{"compound": "calcium metavanadate", "space_group": "#12", "method": "RPBE", "remark": "it relaxed far from the starting structure; of the electrons alone, at long wavelengths", "refractive index n": 1.91, "Δn": 0.328}